Computed values

When loss of one H atom from adsorbed SiH2 to the surface, forming SiH* and H*, on Si-terminated TiSi2 (C54) (111) is calculated with optB88-vdW//rev-vdW-DF2 (remark: the same calculation in rev-vdW-DF2 missed its lab check; the surface itself rearranges), the barrier height from the adsorbed reactant to the transition state is 0.46 eV. We ran RPBE//rev-vdW-DF2 on BHF2* → BF2* + H* on Mo(110) and found that its barrier height from the adsorbed reactant to the transition state is 0.13 eV and its apparent activation barrier, referenced to the gas-phase reactant is -0.40 eV. When the reaction Ru(CH2CHCHCH2)(PhEt)* → Ru(CH2CHCHCH2)* + PhEt* on Ru(0001) precovered with 7.5 NH per nm² (1.59 nm² cell, PhEt: ethylbenzene) is calculated with optB88-vdW//rev-vdW-DF2 (remark: the same calculation in rev-vdW-DF2 missed its lab check on clean surfaces' barriers; the saddle is mainly another motion than the bond's breaking), the barrier height from the adsorbed reactant to the transition state is 0.40 eV, the apparent activation barrier, referenced to the gas-phase reactant is -0.64 eV and the TS energy shift, covered minus clean surface, gas-referenced is 2.50 eV. We ran optB88-vdW//rev-vdW-DF2 on the surface reaction TiNCl3(ads) → TiCl3(ads) + N(ads) on TiN(100) with mixed N/Ti termination (remark: the same calculation in rev-vdW-DF2 missed its lab check) and found that its barrier height from the adsorbed reactant to the transition state is 2.60 eV.